Benchmark for PBr5 (Pbcm)

### Formation energy
| source | value | notes |
|---|---|---|
| measured | -280 kJ/mol, or -0.484 eV/atom | formation enthalpy, 298 K |
| measured | -276 kJ/mol, or -0.477 eV/atom | formation enthalpy, 298 K, relative to white phosphorus |
| measured | -269.9 kJ/mol, or -0.4662 eV/atom | formation enthalpy, 298.15 K |
| MACE-MPA-0 (machine-learned potential) | -0.55 eV/atom | calculated |
| HSE06+D3 | -0.33 eV/atom | calculated |
| DFT-PBEsol | -0.517 eV/atom | calculated |
| r2SCAN+rVV10 | -0.347 eV/atom | calculated |